DFT results

crystal	theory	remark	mean carrier speed at the Fermi energy [10⁵ m/s]
1T-vanadium(IV) telluride	DFT-PBEsol	doubtful	3.207